| crystal | space group | method | mean interband ε2 from 800 to 2500 nm |
|---|---|---|---|
| Zr5CoZn4 | #123 | r2SCAN meta-GGA | 33 |
| V8C3N2 | #12 | r2SCAN meta-GGA | 41 |
| Pd2Au2Zn5 | P-1 | r2SCAN meta-GGA | 36 |
| La2Pt3CuSb4 | #115 | r2SCAN meta-GGA | 33 |